{"formula": "Pca2_1 ZrO2 (011) slab in vacuum (8 cation layers)", "case": "polar axis c, at -1.5% biaxial strain, with 1 × (OH⁻ added on the positive face and H⁺ added on the negative face) per 37 Å² cell", "xc": "LDA on r²SCAN+rVV10 geometries", "remark": "not checked against measurements", "surface energy (mean of both faces, relative to the equally strained crystal and free H2O at 0 K) [J/m²]": 1.19, "energy relative to the bulk monoclinic (P21/c) phase without strain and free H2O at 0 K [meV per cation]": 376.0, "energy of the equally strained crystal that it was cut from relative to the bulk monoclinic (P21/c) phase without strain [meV per cation]": 34.3}
{"formula": "free-standing (010) slab of nonpolar orthorhombic (Pbcn) Hf0.5Zr0.5O2 with 2 cation layers", "case": "indexed on a 4.9 × 5.7 × 5.2 Å cell, Hf and Zr in alternate planes, bare", "xc": "PBEsol on r²SCAN+rVV10 geometries", "remark": "not checked against measurements; it may have no barrier to the lower form; only metastable", "surface energy (mean of both faces) [J/m²]": 2.32, "energy relative to the bulk monoclinic (P21/c) phase [meV per cation]": 2009.8, "magnitude of the difference between its faces' vacuum levels [eV]": 0.25}